Calculated properties

According to r2SCAN+rVV10, the ligand transfer F* + Al(CH3)3 → CH3* + AlF(CH3)2, which hands CH3 to a top Al atom (originally bonded to 3 O and 3 F; already with 2 CH3 in place of as many F) on fluorinated α-Al2O3(0001), θ(F) = 15.3 nm⁻² (surface area of 1.37 nm² per cell) has a ZPE correction to E_ads before reaction of 0.01 eV.

At the r2SCAN+rVV10 level, the etch step (*Si)2(*SiCl)SiCl + Cl2(g) → (*Si)2SiCl2 + *SiCl2 (Cl2 breaking the Si-Si dimer bond; biaxially strained by -2%) on Si(100)-(2×1):Cl with one Cl per dimer atom (simulation cell of 1.14 nm²) shows a ΔE_ZPE of adsorption into the pre-reaction state of 0.01 eV and a zero-point energy difference, product minus isolated reactants of 0.05 eV.

At the r2SCAN+rVV10 level, the reaction Zn(C2H5)2(g) → ZnC2H5* + C2H5* (dissociative adsorption; ZnC2H5 goes to the As atom and C2H5 to the Al atom) at two bonded surface atoms (bare Al and bare As) on bare AlAs (110) surface (in-plane supercell area of 1.36 nm²) shows a change in zero-point energy upon adsorption, before any reaction of 0.00 eV and a zero-point correction to the overall reaction energy from separated reactants to product of 0.01 eV.

At the r2SCAN+rVV10 level, the reaction O-H* + ZnEt2 → O-ZnEt* + C2H6 (first ligand exchange) on hydroxylated monoclinic HfO2(-111), with 2.3 terminal OH, 2.3 bridging OH and 2.3 H2O per nm² (1.31 nm² cell) shows a ZPE(adsorbed state before reaction) − ZPE(separated reactants) of 0.01 eV.

At the r2SCAN+rVV10 level, the reaction O-H* + InMe2(dmp) → O-InMe(dmp)* + CH4 (first ligand exchange; dmp = 3-dimethylaminopropyl) on rutile SnO2(110), hydroxylated with 4.7 terminal OH/nm² and 4.7 bridging OH/nm² (A = 1.29 nm² per surface cell) (remark: sensitive to the slab's thickness) shows a ZPE(adsorbed state before reaction) − ZPE(separated reactants) of 0.01 eV.

According to r2SCAN+rVV10, the reaction TiCl4 → TiCl3* + Cl* (dissociative adsorption) on unpassivated MgO(100) surface (A = 1.41 nm² per surface cell) has a ZPE(adsorbed state before reaction) − ZPE(separated reactants) of 0.02 eV.

At the r2SCAN+rVV10 level, the etch step *AsH + HF(g) → F (on 1 In) + *AsH-H (HF splitting its H-F bond; once the site has reacted with 1 HF) on clean (110) facet of InAs (simulation cell of 1.57 nm²) shows a ΔE_ZPE of adsorption into the pre-reaction state of 0.02 eV.

At the r2SCAN+rVV10 level, the reaction AlCl3(g) + NH2* → NH(AlCl2)* + HCl(g) (exchange with a surface group; the two bonds swap partners) at a surface In atom on InN(0001) with H background coverage around the reaction site (H coverage of 3/4 monolayer, adjacent In-H group, surface supercell of 1.30 nm²) (remark: the surface rearranged as it relaxed) shows a ZPE(adsorbed state before reaction) − ZPE(separated reactants) of 0.05 eV.